Calculated properties

[rev-vdW-DF2] CH₃CH(CH₃)OH(ads) → CH₃C(CH₃)OH(ads) + H(ads) on Mo(110) at a Br precoverage of 5.3 nm⁻², in-plane cell area 1.12 nm² (remark: this method missed its lab check on clean surfaces' barriers; the layer rearranges into a higher form than its reference, and a lower one may exist): activation barrier relative to the adsorbed reactant = 1.31 eV, apparent activation barrier, referenced to the gas-phase reactant = 0.55 eV, transition-state destabilisation relative to the clean surface, both energies referenced to the gas (positive = less stable) = 0.69 eV